Task: estimate the r2SCAN+rVV10 result for Ge replacing Sb in pyrite-type PdSb2 (with 6.25% germanium).
Answer: near-Fermi-level density of states (DOS, window half-width ≈ 0.4 eV) 0.311 states/eV per atom

Task: estimate the r²SCAN result for a neutral Zr vacancy in C14 ZrAl2 (P63/mmc) (36-atom cell).
Answer: near-Fermi-level density of states (DOS, window half-width ≈ 0.4 eV) 0.331 states/eV per atom

Task: estimate the PBE result for VTaO4 (I41md).
Answer: near-Fermi-level density of states (DOS, window half-width ≈ 0.4 eV) 0.307 states/eV per atom, spin polarization around the Fermi energy 98.37 % and maximum atom-resolved spin moment 2.007 Bohr magnetons

Task: estimate the PBEsol result for LiAg2Ga (Fm-3m) (remark: doubtful: the k-mesh, or the interpolation on it, may be too coarse).
Answer: near-Fermi-level density of states (DOS, window half-width ≈ 0.4 eV) 0.254 states/eV per atom

Task: estimate the PBEsol result for Se substituting for P in LiFeP (P4/nmm) (1 in 8).
Answer: near-Fermi-level density of states (DOS, window half-width ≈ 0.4 eV) 0.475 states/eV per atom

Q: What does PBE give for a neutral O vacancy (site 2 of 2) in BaSrNb2O6 (Cmmm) (30-atom host supercell)?
A: The near-Fermi-level density of states (DOS, window half-width ≈ 0.4 eV) is 0.311 states/eV per atom.

Task: estimate the revTPSS result for In2GaTe2Se (P3m1).
Answer: near-Fermi-level density of states (DOS, window half-width ≈ 0.4 eV) 0.381 states/eV per atom

Task: estimate the RPBE result for LuYIr6C4 (P6/mmm).
Answer: near-Fermi-level density of states (DOS, window half-width ≈ 0.4 eV) 0.469 states/eV per atom

Q: What does PBE give for InSb (P4/mmm)?
A: The near-Fermi-level density of states (DOS, window half-width ≈ 0.4 eV) is 0.581 states/eV per atom.

Task: estimate the PBEsol result for a neutral Si vacancy (next to 4 Si and 8 Ti) in NbTi3Si4 (Pmmm) (32-atom cell).
Answer: near-Fermi-level density of states (DOS, window half-width ≈ 0.4 eV) 0.670 states/eV per atom

Q: What does PBE+D3(BJ) give for a neutral Te antisite on the S site in HfSTe (P-6m2) (24-atom host supercell)?
A: The near-Fermi-level density of states (DOS, window half-width ≈ 0.4 eV) is 0.545 states/eV per atom.

Task: estimate the WC result for WP (P-6m2).
Answer: near-Fermi-level density of states (DOS, window half-width ≈ 0.4 eV) 0.382 states/eV per atom

Q: What does PBE give for a neutral Si vacancy (next to 2 Nb, 5 Si and 3 W) in NbWSi4 (C2/m) (36-atom cell)?
A: The near-Fermi-level density of states (DOS, window half-width ≈ 0.4 eV) is 0.358 states/eV per atom.

Q: What does WC give for a neutral Sn vacancy in PdInSn (P3m1) (27-atom cell)?
A: The near-Fermi-level density of states (DOS, window half-width ≈ 0.4 eV) is 0.462 states/eV per atom.

Q: What does r²SCAN give for Au replacing Cu in Al2Cu (P-3m1) (+2% (0001) biaxial strain ({111} of the parent cubic lattice), 1 out of 9 replaced)?
A: The near-Fermi-level density of states (DOS, window half-width ≈ 0.4 eV) is 0.272 states/eV per atom.

Task: estimate the PBE result for a neutral Si-on-Pb antisite (next to 1 Si) in a sheet of Pb3SiC2 (24-atom cell).
Answer: near-Fermi-level density of states (DOS, window half-width ≈ 0.4 eV) 0.318 states/eV per atom

Q: What does PBE give for Nb replacing Mo in MoVS4 (P-6m2) (substitution level 1/4)?
A: The near-Fermi-level density of states (DOS, window half-width ≈ 0.4 eV) is 0.387 states/eV per atom, the spin polarization around the Fermi energy is -20.34 %, the total spin magnetic moment of the cell is 3.274 Bohr magnetons and the maximum atom-resolved spin moment is 0.986 Bohr magnetons.

Q: What does vdW-DF-cx give for Zr replacing Nb in Ti2TaNbRu4 (R-3m) (substitution level 1/4)?
A: The near-Fermi-level density of states (DOS, window half-width ≈ 0.4 eV) is 1.071 states/eV per atom.

Q: What does PBE give for Cu replacing Ga in Li3Ga2 (R-3m) (substitution level 1/14)?
A: The near-Fermi-level density of states (DOS, window half-width ≈ 0.4 eV) is 0.205 states/eV per atom.

Task: estimate the r²SCAN result for a neutral Cu vacancy in Cu2TlTe2 (I4/mmm) (25-atom host supercell).
Answer: near-Fermi-level density of states (DOS, window half-width ≈ 0.4 eV) 0.422 states/eV per atom

Q: What does PBEsol give for Cl replacing Se (next to 6 W) in TiWBSe (P-6m2) (substitution level 1/8)?
A: The near-Fermi-level density of states (DOS, window half-width ≈ 0.4 eV) is 0.433 states/eV per atom.

Q: What does PBEsol give for PdAl2 (Fm-3m) (remark: doubtful)?
A: The near-Fermi-level density of states (DOS, window half-width ≈ 0.4 eV) is 0.344 states/eV per atom.

Q: What does PBE give for a neutral Si antisite on the C site (site 1 of 3) in Si5C3Ge2 (P3m1) (30-atom host supercell)?
A: The near-Fermi-level density of states (DOS, window half-width ≈ 0.4 eV) is 0.220 states/eV per atom.

Q: What does revPBE give for a neutral Si antisite on the Ge site in ordered Si1.5Ge0.5C (Pmm2) (24-atom host supercell)?
A: The near-Fermi-level density of states (DOS, window half-width ≈ 0.4 eV) is 0.127 states/eV per atom.

Q: What does PBEsol give for IrCu4Al5 (P4/m)?
A: The near-Fermi-level density of states (DOS, window half-width ≈ 0.4 eV) is 0.233 states/eV per atom.

Task: estimate the r2SCAN+rVV10 result for a neutral Hf vacancy in HfTi2N3 (P-3m1) (24-atom host supercell).
Answer: near-Fermi-level density of states (DOS, window half-width ≈ 0.4 eV) 0.337 states/eV per atom

Q: What does PBE give for a neutral As antisite on the Al site in Ti2Pt2AlAs (Pmn21) (24-atom host supercell) (remark: doubtful: the average over energy may be far from the value at the Fermi level itself, and can even change the other way)?
A: The near-Fermi-level density of states (DOS, window half-width ≈ 0.4 eV) is 0.577 states/eV per atom.

Task: estimate the PBEsol result for a neutral Rh antisite on the P site in antifluorite Rh2P (24-atom host supercell).
Answer: near-Fermi-level density of states (DOS, window half-width ≈ 0.4 eV) 0.534 states/eV per atom

Q: What does r²SCAN give for CuRh2Se4 (I41/amd)?
A: The near-Fermi-level density of states (DOS, window half-width ≈ 0.4 eV) is 0.437 states/eV per atom.

Task: estimate the PBE+D3(BJ) result for a neutral Se vacancy (next to 3 V) in VTaSe4 (P-6m2) (24-atom simulation cell, -0.8% equibiaxial strain parallel to (0001)).
Answer: near-Fermi-level density of states (DOS, window half-width ≈ 0.4 eV) 0.597 states/eV per atom

Task: estimate the PBEsol result for Hg replacing In (next to 3 P and 1 Sb) in ordered InP0.5Sb0.5 (P3m1) (substitution level 1/18).
Answer: near-Fermi-level density of states (DOS, window half-width ≈ 0.4 eV) 0.108 states/eV per atom

Task: estimate the r²SCAN result for Te substituting for As in Ga2AsBi (R3m) (1 in 13).
Answer: near-Fermi-level density of states (DOS, window half-width ≈ 0.4 eV) 0.094 states/eV per atom